At the hybrid DFT (HSE06) level, RbCaCO₃F (P6̄m2) (with the lattice vectors of RbSrCO₃F) shows a calculated direct gap Eg,dir of 5.766 eV.